Ba5P4 [Cmce], (001) surface, ending in 2 Ba over P; r²SCAN+rVV10; surface energy γ: 0.6 J/m2